First-principles data

low-density a-InGaZnO4 (ρ = 5.24 g/cm³), In atom (bonded to 6 O at 2.13 to 2.35 Å), defect-free, quenched sample 7 / DFT-r2SCAN (remark: such values missed their lab check, which had only other elements; a learned potential made the glass) / quadrupole coupling C_Q of ¹¹⁵In -163 MHz / field-gradient asymmetry η 0.77
C2 adsorbed on Ru(0001) precovered with 3.9 O per nm², 1.02 nm² cell / rev-vdW-DF2 / shortest bond from adsorbate C to surface Ru 2.03 Å / C-C bond length within the adsorbate 1.37 Å
Si-doped antipolar orthorhombic Pbca ZrO2 with 6.25% of the cation sites occupied by Si, clamped to the polar phase's (111) plane at -2% biaxial strain, in its own lowest orientation, one quasi-random Zr30Si2O64 cell / DFT-PBEsol (remark: not checked against measurements) / shortest edge of the pseudocubic cell 4.994 Å / middle edge of the pseudocubic cell 5.058 Å / longest edge of the pseudocubic cell 5.190 Å
the reaction IrCl(CO)2* → IrCl(CO)* + CO* on Si-terminated IrSi(011) (axes b < a < c) / harmonic transition-state theory on RPBE//rev-vdW-DF2 / log10 of the forward rate constant in s⁻¹ (200 °C) 4.0 / log10 of the forward rate constant in s⁻¹ (300 °C) 5.4 / log10 of the forward rate constant in s⁻¹ (400 °C) 6.4 / log10 of the backward rate constant in s⁻¹ (300 °C, per site at unit coverages) 9.2
H–Si(110) (one Si–H bond per top-layer atom), O atom (in ClMoO2; bonded to Mo; one of 2 alike) of the adsorbed product of the step Si-H* + MoO2Cl2 → Si-MoO2Cl* + HCl, coverage 0.80 per nm² / PBEsol ΔSCF on r2SCAN+rVV10 geometries (remark: not checked against measurements; the product may have lower forms; less sure, as electrons probably drifted into a level that the hole pulls down) / core-level O 1s binding-energy shift (relative to O bonded to Mo in gaseous MoO2Cl2) -3.01 eV
the gas-phase reaction HfEt(OMe)3 → Hf(OMe)3 + Et / a collision-limit estimate on r2SCAN-D4//PBE0-D3(BJ) (remark: not checked against measurements) / log10 of an upper bound on the high-pressure rate constant in s⁻¹ (200 °C) -8.8 / log10 of an upper bound on the high-pressure rate constant in s⁻¹ (300 °C) -3.6 / log10 of an upper bound on the high-pressure rate constant in s⁻¹ (400 °C) 0.1
surface reaction SiH2CH3_ads → SiHCH3_ads + H_ads on CoSi(100), Co/Si termination / optB88-vdW//rev-vdW-DF2 (remark: not checked against measurements) / reaction energy (each species adsorbed separately) 0.00 eV
OH-terminated m-HfO2(-111) (terminal OH: 2.3 nm⁻², bridging OH: 2.3 nm⁻²), S atom (bonded to H and C, and to Hf of the surface; donating an H bond to O) of intact adsorbed BuSH, coverage 0.76 per nm² / HSE06 ΔSCF on r2SCAN+rVV10 geometries (remark: not checked against measurements) / core-level S 2p3/2 binding-energy shift (relative to S bonded to H and C in gaseous BuSH) -0.77 eV
polar o-HfO2 co-doped on the cation sublattice with La (3.12%) and Nb (3.12%), stress-free, one quasi-random Hf30LaNbO64 cell / DFT-HSE06 (remark: not checked against measurements) / calculated band gap (counting any defect levels) 4.73 eV
gaseous AlH2(vinyl)⁻, doublet, anion of: dihydrido(vinyl)aluminium / ωB97X-D3(BJ) / Al-H distance (center to ligand) 1.633 Å / Al-C distance (center to ligand) 1.998 Å / smallest C-Al-H angle 111 degrees / largest C-Al-H angle 112 degrees / H-Al-H angle 113 degrees
gas-phase dissociative electron attachment e⁻ + RhCp(OH2) → Rh(OH2)⁻ (as loosely held pieces) + Cp / PBE0-D3(BJ)//ωB97X-D3(BJ) (remark: not checked against measurements) / thermochemical threshold energy at 0 K 2.28 eV
Sn-substituted Pca2₁ ZrO2, 18.8% of cation sites, stress-free, one quasi-random Zr26Sn6O64 cell, single domain, axis 1 the long one and 3 along the polarization as counted from fluorite / r2SCAN+rVV10 / clamped-ion piezoelectric constant e33 0.57 C/m² / internal-strain part of the piezoelectric constant e33 -3.40 C/m² / clamped-ion elastic constant C33 424 GPa